Simulation summary

m-HfO$_2$ (P21/c) with Si on 6.25% of cation sites, dopants filling adjacent cation planes in turn normal to the polar-phase b axis, supercell of Hf$_{30}$Si$_2$O$_{64}$, σ$_{ij}$ = 0 for all components
functional: r2SCAN
remark: not checked against measurements
mean electronic dielectric constant: 4.46

gaseous MoCl2(OEt), name: dichloro(ethoxo)molybdenum
functional: ωB97M-V//ωB97X-D3(BJ)
Mo 4d weight in the excess-electron MO of the relaxed anion: 67 %
Cl 3p weight in the excess-electron MO of the relaxed anion: 16 %
O 2p weight in the excess-electron MO of the relaxed anion: 5 %
Mo 5s weight in the excess-electron MO of the relaxed anion: 4 %
excess-electron orbital weight outside the occupied free-atom shells (relaxed anion): 5 %
RMS radius of the excess-electron orbital in the relaxed anion: 1.6 angstrom

SrTiO$_3$ perovskite, (001) film at +3% biaxial strain, space group Ima2, pseudocubic axes a ≤ b, single domain at 0 K and fixed strain
functional: r²SCAN+rVV10 with PBEsol's Born charges and ε∞
remark: this method missed its lab check; the cell is polar, so this may be a frozen ferroelectric's response; omits the quantum motion that keeps real SrTiO3 non-polar
⟨ε$_s$⟩: 51.9
through-thickness static relative permittivity: 64.1
ε$_a$(0): 45.8
b-axis static dielectric constant: 45.8
zero-frequency relative permittivity for E ∥ c: 64.1

oxygen interstitial defect in a-In-Ga-O, In/Ga = 1/1, at a site where it rests at charge 0 as a peroxide ion, with O bonded to Ga at 1.93 Å, and O bonded to Ga at 1.87 Å, Ga at 1.91 Å, Fermi level at the conduction band minimum, against ½O2
functional: DD-PBE0
remark: a learned potential made the glass; not checked against measurements, and a related check on crystals missed; one site in one model
energy required to form the defect in charge state 0: 1.37 eV
energy required to form the defect in charge state -2: -1.38 eV

reaction CH2NH* → CH2* + NH* on C49-TiSi2(021)
functional: non-spin-polarized r²SCAN+rVV10//rev-vdW-DF2
remark: the same calculation in rev-vdW-DF2 missed its lab check; these minima needn't be the lowest
E$_a$,fwd (from the adjacent pre-TS minimum): 0.265 eV
reverse E$_a$ from the product-side minimum next to the TS: 1.394 eV

the gas-phase ligand exchange Ir(acac)(CO)2 + AlH3 → IrH(CO)2 + AlH2(acac), acac: acetylacetonate
functional: PBE0-D3(BJ)//ωB97X-D3(BJ)
remark: not checked against measurements; part of the path wasn't followed, so the barrier may be higher
298 K enthalpy of the transition structure for elementary step 1 of 2 on the singlet PES relative to infinitely separated reactants: -59.5 kJ mol⁻¹

α-cristobalite SiO$_2$(101) surface with 4.9 single silanol groups per nm², band of the antisymmetric C-H stretch of CH2 bonded to C and N (the lower in wavenumber of 2 such; one mode per cell) at the reacting site after the step O-H* + Hf(NEtMe)4 → O-Hf(NEtMe)3* + HNEtMe, slab model with a cell area of 1.6 nm²
functional: r²SCAN+rVV10
remark: such values missed their lab check in r2SCAN+rVV10; the product may have lower forms
wave number (harmonic): 2944 cm-1
anharmonic vibrational frequency in the Morse approximation: 2806 cm-1
harmonic frequency of the deuterated isotopologue (D replacing H): 2180 cm-1

hydroxylated α-Al$_2$O$_3$(0001) surface (15.3 bridging OH nm⁻²), reaction O-H* + O-Si(SiCl3)Cl2* → (O)2Si(SiCl3)Cl* + HCl (later ligand exchange; following O-H* + Si2Cl6 → O-Si(SiCl3)Cl2* + HCl; the grafted Si is bonded to one O and two OH of the surface; SiCl3 = trichlorosilyl), 1.37 nm² simulation cell
functional: ωB97M-V//r²SCAN+rVV10
remark: r2SCAN+rVV10 missed its lab check on barriers; a lower path may exist; other bonds change too; the products lie above the transition state; the saddle covers only part of the step
forward activation energy: 0.50 eV
effective energy barrier including the desorption step (largest climb from any state to any later state): 0.90 eV

clean InN(10-10), reaction Be (adatom) + In (top layer) → Be (top layer) + In (adatom) (an adatom's exchange into the top layer), 1.61 nm² cell
functional: transition-state theory on rev-vdW-DF2//r²SCAN+rVV10
remark: not checked against measurements; a carrier lies partly on the slab's underside
common logarithm of the reaction rate constant over the barrier (s⁻¹) at T = 400 °C: 7.4
common logarithm of the reaction rate constant over the barrier (s⁻¹) at T = 550 °C: 8.4
common logarithm of the reaction rate constant over the barrier (s⁻¹) at T = 700 °C: 9.1

4H-SiC(0001), with one H on each top Si atom, after adsorbing 6.1 HF per nm², in-plane supercell area: 0.98 nm2
functional: r²SCAN+rVV10
remark: a rebuilt layer, which a real surface needn't reach; on the hexagonally stacked one of this polytype's two terraces
mean QTAIM (Bader) atomic charge of added F bonded to 1 Si: -0.86 e
mean F-Si bond length for added F bonded to 1 Si: 1.577 angstrom

rock salt ZnO with Cd on 16.7% of the cation sites, stress-free, one quasi-random Zn40Cd8O48 cell
functional: r²SCAN+rVV10
volume per cation site: 20.38 Å^3

clean W(110) surface, surface W atom (bonded to 10 W, and to F of the adsorbate; level with the adsorbate-free surface's top heavy atom; one of 8 alike) beside reacted MoF6 (split into F4Mo (on W) and 2 × F (on W)), adsorbate coverage of 0.88 per nm²
functional: r²SCAN+rVV10
remark: other products may be lower
shortest W–W bond length: 2.69 angstrom
largest bond length d(W–W): 3.26 angstrom
surface–adsorbate W–F bond length: 2.08 angstrom

aqueous cleavage of the Ge-Si bond of GeH-Si at a corner of a ten-atom cage cut from silicon and capped with H, as on a (111) face, with Si elsewhere (a cluster model of SiGe) by OH⁻, 3 additional explicit water molecules, 1 M etchant, direct pathway without adduct formation
functional: B3LYP-D4/C-PCM
remark: this method missed its lab check; ωB97M-V's barriers for Ge and SiGe are far above those from measured etch rates
ΔG(lower → upper point) at T = 25 °C using the barrier-determining pair from ωB97M-V: 129.3 kJ mol⁻¹

near-interfacial V_O defect containing 2 added H atoms, a-HfO$_2$ on a-InGa$_3$Zn$_2$O$_8$, a-InGa$_3$Zn$_2$O$_8$ side of interface 1, d = 1.4 Å
functional: r2SCAN
remark: one site in one model; a metastable level in HSE06; the glass itself may hold the carrier; the passivant doesn't stay bonded at the defect; includes a wider rearrangement of the stack; the same calculation in HSE06 missed its lab check
E$_t$ − E$_v$ (+3/+2), a-InGa$_3$Zn$_2$O$_8$: 0.01 eV
E$_t$ − E$_v$ (+1/0), a-InGa$_3$Zn$_2$O$_8$: 1.63 eV

the reaction (Cp)* → CHCHCHCHCH* on Co/Si-terminated CoSi(100)
functional: RPBE//rev-vdW-DF2
remark: the barrier may be too low, as DFT didn't follow the whole path
intrinsic activation energy of the surface step, from the adsorbed reactant: 1.15 eV

NH on TiN(100) with mixed N/Ti termination, periodic surface cell of 1.07 square nanometres
functional: RPBE//rev-vdW-DF2
remark: not checked against measurements; the surface itself rearranges
E$_{form}$ per adsorbate (mean, 8.4 nm⁻², reference states NH$_3$(g), H$_2$(g)): 1.27 eV
E$_{form}$ per adsorbate (mean, 9.3 nm⁻², reference states NH$_3$(g), H$_2$(g)): 1.32 eV

H interstitial in 2:1:1 (In:Ga:Zn) amorphous In-Ga-Zn oxide, average for O sites with 1 In, 1 Ga and 2 Zn nearest neighbors
functional: r2SCAN
remark: a learned potential made the glass; not checked against measurements
E − ⟨E⟩ over O sites at q = +1: -0.04 eV

pair of neutral I and Re atoms in vacuum, most stable electronic state found, E = 0 for the dissociated atoms
functional: scalar-relativistic r²SCAN
remark: not checked against measurements
pair interaction energy at an interatomic distance of 0.4 Å: 8527.8 eV
pair interaction energy at an interatomic distance of 0.45 Å: 5911.3 eV
pair interaction energy at an interatomic distance of 0.5 Å: 4238.0 eV
pair interaction energy at an interatomic distance of 0.6 Å: 2337.8 eV
pair interaction energy at an interatomic distance of 0.7 Å: 1344.9 eV
pair interaction energy at an interatomic distance of 0.8 Å: 798.2 eV

GaN (wurtzite), Mg content 16.7% and Ti content 16.7% of cation sites, σ = 0, Ga$_{32}$Mg$_8$Ti$_8$N$_{48}$ SQS (one configuration), homogeneous P reversal, wurtzite → h-BN-like → inverted wurtzite
functional: r2SCAN
remark: not checked against measurements
barrier height for polarization switching: 259.7 meV per formula unit
energy of the switched state relative to the initial state, with the dopant sites unchanged: 1.2 meV per formula unit
spontaneous polarization P$_s$ (half the switched charge along c): 126.9 μC cm⁻²

gas-phase ion-pair formation e⁻ + GeMe3(NC4H8) → GeMe3⁻ + NC4H8⁺ (rearranged) + e⁻, ligand: pyrrolidino
functional: ωB97M-V//ωB97X-D3(BJ)
remark: not checked against measurements
thermochemical reaction threshold ΔE(0 K): 7.19 eV

gas-phase dissociative electron attachment e⁻ + MoMeF3 → MoMeF2⁻ + F
functional: PBE0-D3(BJ)//ωB97X-D3(BJ)
remark: not checked against measurements
thermochemical reaction threshold ΔE(0 K): 3.96 eV

bare Ru(0001), C atom (bonded to 3 H and C) of intact adsorbed RuCpEt(CO)2, coverage 0.99 per nm²
functional: r²SCAN ΔSCF on r²SCAN+rVV10 geometries
remark: not checked against measurements; at best metastable, as a reacted form is lower; the hole is probably overscreened in this small cell; a charge-transfer final state, so the main line may lie higher
core-level C 1s binding-energy shift (relative to C bonded to 3 H and C in gaseous RuCpEt(CO)2, after adding the adsorbate-free surface's work function): -0.55 eV
final-state (screening) part of the C 1s shift (relative to C bonded to 3 H and C in gaseous RuCpEt(CO)2, after adding the adsorbate-free surface's work function): -1.53 eV

As substituted for one Mo atom 2.3 Å beneath the Mo/Si-terminated tetragonal MoSi$_2$(110) surface, structural relaxation displaces arsenic from the site
functional: rev-vdW-DF2
remark: metastable, as a structure with a displaced host atom lies lower
As z-coordinate relative to the top atoms of the clean slab (positive towards vacuum): -1.42 angstrom
As offset from the lattice site: 0.89 angstrom
shortest As–Si distance: 2.53 angstrom
shortest As–Mo distance: 2.62 angstrom
partial charge on As from Bader analysis: -0.38 e
maximum host-atom displacement: 0.74 angstrom

hydrogenated amorphous silicon carbonitride (a-SiCN:H, 21 at.% H, Si$_{46}$N$_{32}$C$_{26}$H$_{28}$ cell), reaction Si-N + NH3 → Si-NH2 + H-N of one molecule with one Si-N bond, one typical 1.81 Å Si–N bond, bonded neighbours: 3 N and 1 C for the target Si, 3 Si for the outgoing N, whose back-bonds lie at 113° and 121° to the bond
functional: r²SCAN+rVV10
remark: barely checked against measurements; the glass is a bond-switching model; other bonds change too; this glass's gap and easiest reactions may be those of defects; probably about 0.2 eV too low, to judge by coupled cluster on molecules; the search may have missed a lower form
transition-state energy relative to the gas-phase molecule and pristine glass: 2.43 eV
barrier to reaction from the molecule's energetically most favourable state beside the bond: 2.19 eV